1. Fe3Co3Pb2C2 [P-4m2]: PBEsol near-Fermi-level density of states (DOS, window half-width ≈ 0.2 eV) 0.905 states/eV per atom, spin polarization around the Fermi energy 8.99 %, largest local magnetic moment (spin contribution) 0.893 μ_B, total-energy difference E − E(ordered Pmmm) -9.162 meV per atom
2. GeAs2S2Te2 [I-4m2], on the lattice of GeSb2S2Te2: PBE (remark: doubtful) near-Fermi-level density of states (DOS, window half-width ≈ 0.2 eV) 0.386 states/eV per atom
3. PtRu [R-3m], -0.5% biaxial strain in the (0001) plane: r2SCAN near-Fermi-level density of states (DOS, window half-width ≈ 0.2 eV) 1.373 states/eV per atom, average band velocity magnitude at E_F 4.427 10⁵ m/s, strain energy 1.581 meV per atom, mean in-plane stress (negative in compression) -3.158 GPa
4. Ga3AlN3As [P3m1]: PBE (remark: doubtful) near-Fermi-level density of states (DOS, window half-width ≈ 0.2 eV) 0.164 states/eV per atom
5. PtCoFe [Imm2]: WC near-Fermi-level density of states (DOS, window half-width ≈ 0.2 eV) 1.114 states/eV per atom, average band velocity magnitude at E_F 2.736 10⁵ m/s, spin polarization around the Fermi energy -60.94 %, largest local magnetic moment (spin contribution) 2.732 μ_B
6. TaGa3 [I4/mmm]: PBEsol near-Fermi-level density of states (DOS, window half-width ≈ 0.2 eV) 0.193 states/eV per atom
7. TlAg [P4/mmm]: r2SCAN (remark: doubtful: it relaxed to a cell whose proportions differ from the given one's by over 8%) near-Fermi-level density of states (DOS, window half-width ≈ 0.2 eV) 0.335 states/eV per atom, average band velocity magnitude at E_F 12.06 10⁵ m/s, G_Hill 1.71 GPa, modulus of elasticity (Hill average) 5.07 GPa, stiffness matrix element C11 50.66 GPa, stiffness matrix element C12 46.70 GPa
8. PtTe [R-3m], +2% biaxial strain in the (0001) plane: LDA near-Fermi-level density of states (DOS, window half-width ≈ 0.2 eV) 0.502 states/eV per atom, average band velocity magnitude at E_F 7.827 10⁵ m/s
9. hcp cadmium: PW91 near-Fermi-level density of states (DOS, window half-width ≈ 0.2 eV) 0.231 states/eV per atom, average band velocity magnitude at E_F 13.76 10⁵ m/s
10. ZrMoS4 [P-6m2]: LDA (remark: doubtful) near-Fermi-level density of states (DOS, window half-width ≈ 0.2 eV) 0.196 states/eV per atom
11. titanium aluminide [P4/nmm], +1% uniaxial strain along [110]: PBE near-Fermi-level density of states (DOS, window half-width ≈ 0.2 eV) 0.925 states/eV per atom
12. PdSb [F-43m]: PBEsol near-Fermi-level density of states (DOS, window half-width ≈ 0.2 eV) 0.716 states/eV per atom, average band velocity magnitude at E_F 8.201 10⁵ m/s, relative energy vs. the P63/mmc polymorph 471.5 meV per atom
13. AlRu2Ta [P4/mmm], +2.25% shear strain between [100] and [001]: r2SCAN near-Fermi-level density of states (DOS, window half-width ≈ 0.2 eV) 0.206 states/eV per atom, average band velocity magnitude at E_F 4.970 10⁵ m/s, strain energy 2.773 meV per atom, shear stress τ 2.697 GPa
14. AlGaHf4C2 [P-6m2], on the lattice of Ti4GaAlC2: PBEsol near-Fermi-level density of states (DOS, window half-width ≈ 0.2 eV) 0.374 states/eV per atom
15. La3Al [P63/mmc], on the lattice of Ce3Al: r2SCAN near-Fermi-level density of states (DOS, window half-width ≈ 0.2 eV) 1.010 states/eV per atom
16. InGa [I-4m2]: WC near-Fermi-level density of states (DOS, window half-width ≈ 0.2 eV) 0.515 states/eV per atom, average band velocity magnitude at E_F 12.70 10⁵ m/s
17. rutile MoO2 [P42/mnm]: LAK near-Fermi-level density of states (DOS, window half-width ≈ 0.2 eV) 0.184 states/eV per atom, spin polarization around the Fermi energy 100 %, largest local magnetic moment (spin contribution) 1.887 μ_B
18. Ti4CN3 [Cmmm], +3.6% uniaxial strain along [001], other dimensions held: LDA near-Fermi-level density of states (DOS, window half-width ≈ 0.2 eV) 0.397 states/eV per atom
19. Pb5AgLa [P4/mmm], +0.75% biaxial strain in the (001) plane: r2SCAN near-Fermi-level density of states (DOS, window half-width ≈ 0.2 eV) 0.419 states/eV per atom
20. hexagonal tungsten carbide [P-6m2], +3.6% shear strain between [1-100] and [11-20]: SCAN near-Fermi-level density of states (DOS, window half-width ≈ 0.2 eV) 0.133 states/eV per atom, strain energy 9.948 meV per atom, shear stress τ 8.706 GPa
21. ZnCdNiFe [Pmm2], +2.4% biaxial strain in the (001) plane: revPBE near-Fermi-level density of states (DOS, window half-width ≈ 0.2 eV) 0.672 states/eV per atom, average band velocity magnitude at E_F 3.213 10⁵ m/s, spin polarization around the Fermi energy -51.88 %, largest local magnetic moment (spin contribution) 2.807 μ_B
22. NiPtFe2 [Pmmm], +1.2% uniaxial strain along [010]: LDA near-Fermi-level density of states (DOS, window half-width ≈ 0.2 eV) 0.706 states/eV per atom, average band velocity magnitude at E_F 3.732 10⁵ m/s, spin polarization around the Fermi energy -30.90 %, largest local magnetic moment (spin contribution) 2.582 μ_B
23. face-centered cubic molybdenum: LDA near-Fermi-level density of states (DOS, window half-width ≈ 0.2 eV) 1.193 states/eV per atom, average band velocity magnitude at E_F 5.843 10⁵ m/s
24. HgPdSi2 [Cmcm]: optB88-vdW near-Fermi-level density of states (DOS, window half-width ≈ 0.2 eV) 0.440 states/eV per atom
25. PbSnNi3S2 [R-3m], +1% biaxial strain in the (0001) plane: r2SCAN near-Fermi-level density of states (DOS, window half-width ≈ 0.2 eV) 0.505 states/eV per atom, strain energy 1.117 meV per atom, mean in-plane stress (negative in compression) 1.063 GPa
26. NiAs-type BiRh [P6_3/mmc], on the lattice of NiBi: LDA near-Fermi-level density of states (DOS, window half-width ≈ 0.2 eV) 0.513 states/eV per atom, average band velocity magnitude at E_F 7.289 10⁵ m/s
27. Sn2Cu3Ni3 [R-3m], at 5 GPa: r2SCAN near-Fermi-level density of states (DOS, window half-width ≈ 0.2 eV) 0.396 states/eV per atom
28. Fe2EuPAs [I4mm], -2.4% uniaxial strain along [100]: PBE (remark: doubtful) near-Fermi-level density of states (DOS, window half-width ≈ 0.2 eV) 0.896 states/eV per atom, spin polarization around the Fermi energy 38.40 %
29. PbSnHfNbO6 [F-43m]: SCAN near-Fermi-level density of states (DOS, window half-width ≈ 0.2 eV) 0.425 states/eV per atom
30. Al6NbTi [C2/m]: PBE near-Fermi-level density of states (DOS, window half-width ≈ 0.2 eV) 0.319 states/eV per atom
31. NiCoRu2 [P3m1]: PBE near-Fermi-level density of states (DOS, window half-width ≈ 0.2 eV) 1.226 states/eV per atom, spin polarization around the Fermi energy -23.06 %, largest local magnetic moment (spin contribution) 1.545 μ_B, direction-averaged Drude plasma frequency 5.717 eV, intraband plasma frequency ω_p (E ∥ ab) 5.767 eV, Drude ħω_p (c-axis component) 5.615 eV
32. SnAgCa2 [Amm2]: PBEsol near-Fermi-level density of states (DOS, window half-width ≈ 0.2 eV) 0.486 states/eV per atom, average band velocity magnitude at E_F 4.323 10⁵ m/s